Simulation summary

Calculations on non-crystalline In0.61Al0.17Sn0.13Zn0.09O1.52 with r2SCAN with HSE06's shift (remark: a learned potential made the glass) yield a refractive index at 633 nm of 2.046.
Calculations on non-crystalline Y0.52Hf0.27La0.16Ta0.05O1.685 with r2SCAN with HSE06's shift (remark: a learned potential made the glass) yield a calculated E_Tauc of 5.31 eV and a refractive index at 633 nm of 2.036.
Calculations on non-crystalline Si0.86Mg0.14O1.86 with r2SCAN+rVV10 (remark: a learned potential made the glass) yield a density of 2.323 g/cc, an E-modulus of 68.2 GPa, an average cation CN of 4.06, a mean bond length ⟨d⟩ of 1.681 Å and a formation energy of -2.95 eV per atom.
With r²SCAN, we obtain for amorphous Sn71Si29 oxide (remark: a learned potential made the glass) a zero-frequency dielectric constant of 11.1.
With r2SCAN+D3, we obtain for non-crystalline As25Ge14Se48.2Te12.8 (remark: a learned potential made the glass) a calculated E_gap (excl. tail states) of 1.57 eV.
With r2SCAN+rVV10, we obtain for non-crystalline As30Ge35Se35 (remark: a learned potential made the glass) a density of 4.696 g/cc, an E-modulus of 30.5 GPa, an average coordination number Z of 2.99, a mean bond length ⟨d⟩ of 2.450 Å and a formation energy of -0.0493 eV per atom.
With r2SCAN+rVV10, we obtain for non-crystalline Al0.41Y0.38Hf0.21O1.605 (remark: a learned potential made the glass) a density of 5.511 g/cc, an E-modulus of 131 GPa, an average cation CN of 5.69, a mean bond length ⟨d⟩ of 2.103 Å and a formation energy of -3.59 eV per atom.
Calculations on non-crystalline As27Ga10Ge8S55 with r2SCAN+D3 (remark: a learned potential made the glass) yield a formation energy of -0.242 eV per atom.
With r2SCAN+rVV10, we obtain for non-crystalline In0.71Ga0.16Zn0.13O1.435 (remark: a learned potential made the glass) a density of 6.650 g/cc, an E-modulus of 114 GPa, an average cation CN of 5.38, a mean bond length ⟨d⟩ of 2.114 Å and a formation energy of -1.80 eV per atom.
Calculations on amorphous Hf76Sr24 oxide with r2SCAN+rVV10 (remark: a learned potential made the glass) yield a density of 8.196 g/cc, an E-modulus of 117 GPa, an average cation CN of 6.47, a mean bond length ⟨d⟩ of 2.230 Å and a formation energy of -3.66 eV per atom.
Calculations on amorphous Si57Ca17B14Ti12 oxide with r2SCAN+rVV10 (remark: a learned potential made the glass) yield a density of 2.612 g/cc, an E-modulus of 67.9 GPa, an average cation CN of 4.33, a mean bond length ⟨d⟩ of 1.819 Å and a formation energy of -3.02 eV per atom.
With r2SCAN with HSE06's shift, we obtain for non-crystalline Ge27Sb40Se33 (remark: a learned potential made the glass) a refractive index at 1550 nm of 4.588.
With r2SCAN with HSE06's shift, we obtain for non-crystalline Si0.67Mg0.2Al0.13O1.735 (remark: a learned potential made the glass) a calculated E_Tauc of 6.28 eV and a refractive index at 633 nm of 1.509.
With r2SCAN+D3, we obtain for non-crystalline Ge29Sb17Se41Si13 (remark: a learned potential made the glass) a calculated E_gap (excl. tail states) of 1.38 eV.
With r2SCAN with HSE06's shift, we obtain for non-crystalline Hf0.5Y0.5OxNy (N/(N+O) = 0.15) (remark: a learned potential made the glass) a calculated E_Tauc of 3.92 eV and a refractive index at 633 nm of 2.135.
Calculations on non-crystalline Si0.71K0.29O1.565 with r²SCAN (remark: a learned potential made the glass) yield a zero-frequency dielectric constant of 5.72.
Calculations on non-crystalline Ge10Sb10Se73Si7 with HSE (remark: a learned potential made the glass) yield a calculated E_gap (excl. tail states) of 2.20 eV.
Calculations on amorphous Zr61Ti39 oxide with r²SCAN (remark: a learned potential made the glass) yield a zero-frequency dielectric constant of 25.0.
With r2SCAN with HSE06's shift, we obtain for non-crystalline As41S37Se22 (remark: a learned potential made the glass; this method failed a lab check: Tauc gap, between like materials) a calculated E_Tauc of 1.85 eV.
With r2SCAN with HSE06's shift, we obtain for non-crystalline Ge26S36Sb38 (remark: a learned potential made the glass) a refractive index at 1550 nm of 4.237.
Calculations on amorphous Zr38Ti9Te53 oxide with r2SCAN+rVV10 (remark: a learned potential made the glass) yield a density of 5.214 g/cc, an E-modulus of 67.4 GPa, an average cation CN of 4.93, a mean bond length ⟨d⟩ of 2.033 Å and a formation energy of -2.26 eV per atom.
Calculations on non-crystalline Si0.57Al0.26Zr0.11B0.06OxNy (N/(N+O) = 0.45) with r2SCAN with HSE06's shift (remark: a learned potential made the glass) yield a calculated E_Tauc of 4.08 eV and a refractive index at 633 nm of 1.852.
Calculations on non-crystalline Si0.81Mg0.19OxNy (N/(N+O) = 0.09) with r2SCAN+rVV10 (remark: a learned potential made the glass) yield a density of 2.551 g/cc, an E-modulus of 91.8 GPa, an average cation CN of 4.10, a mean bond length ⟨d⟩ of 1.721 Å and a formation energy of -2.76 eV per atom.
With r2SCAN with HSE06's shift, we obtain for non-crystalline Si0.71C0.29 (mass density 2.184 g cm⁻³) (remark: a learned potential made the glass; this method failed a lab check: refractive index) a refractive index at 633 nm of 3.384.